At the r2SCAN meta-GGA level, a (100)-oriented surface of tetragonal BaMoFeP₂ (barium molybdenum iron phosphide) (I-4m2, No. 119) (3.9-Å-thick slab) shows a N(E) within ~0.2 eV of EF of 0.405 states/eV per atom, a spin polarization around the Fermi energy of 16.28 % and a largest on-site spin moment of 2.563 μB.

At the HSE06 hybrid DFT level, a (100)-oriented surface of tetragonal Sr-Nb-Ir compound SrNbIr (P4/nmm, No. 129) (11.3-Å-thick slab) shows a N(E) within ~0.2 eV of EF of 0.729 states/eV per atom.

According to r2SCAN meta-GGA, a (101)-oriented surface of tetragonal Mg-Zr-Co compound MgZr₃Co₂ (P4/mmm, No. 123) (5.9-Å-thick slab) (remark: doubtful) has a N(E) within ~0.2 eV of EF of 0.805 states/eV per atom.

According to r2SCAN meta-GGA, a (001) slab of AgNiO₂ (silver nickel oxide) (thickness: approx. 7 Å, indexing: ordered cell, substitution: Au for outermost Ag) has a N(E) within ~0.2 eV of EF of 0.213 states/eV per atom, a spin polarization around the Fermi energy of 40.53 % and a largest on-site spin moment of 0.988 μB.

According to DFT (PBEsol), a (11-20)-oriented surface of hexagonal VFeSb (vanadium iron antimonide) (P6₃/mmc, No. 194) (6.5-Å-thick slab) (remark: doubtful) has a N(E) within ~0.2 eV of EF of 1.307 states/eV per atom, a spin polarization around the Fermi energy of -31.16 % and a largest on-site spin moment of 2.205 μB.

According to GAM, a (110)-oriented surface of cubic Sc-Zr-Ni compound ScZrNi₂ (Fm-3m, No. 225) (8.9-Å-thick slab) has a N(E) within ~0.2 eV of EF of 1.012 states/eV per atom.

At the DFT (PBEsol) level, a (11-20)-oriented surface of rhombohedral Ti-Co-Al compound TiCoAl₂ (R3m, No. 160) (4.3-Å-thick slab) shows a N(E) within ~0.2 eV of EF of 0.936 states/eV per atom.

According to GAM, a (100)-oriented surface of tetragonal In₂BSb₃ (I-4m2, No. 119) (8.5-Å-thick slab) has a N(E) within ~0.2 eV of EF of 0.176 states/eV per atom.

At the DFT-LDA level, tetragonal La-Ag-Al compound La₄AgAl (P4/mmm, No. 123) shows a N(E) within ~0.2 eV of EF of 1.151 states/eV per atom.

According to r2SCAN meta-GGA, MnNi2Zn (Fm-3m) has a N(E) within ~0.2 eV of EF of 0.285 states/eV per atom, a mean Fermi velocity ⟨vF⟩ of 7.084 10⁵ m/s, a spin polarization around the Fermi energy of 12.43 % and a largest on-site spin moment of 3.729 μB.